DFT-LDA gives trigonal Al₂NAs (No. 156) a DOS near E_F (about ±0.4 eV) of 0.105 states/eV per atom.